compound; space group; system; method; average outward displacement of the defect's nearest neighbors [Å]; largest host-atom relaxation distance [Å]
rhombohedral ordered Cd₀.₇₅Mg₀.₂₅Se; R-3m; neutral Se vacancy defect (next to 6 Cd), 32-atom cell; DFT (r2SCAN); 0.080; 0.081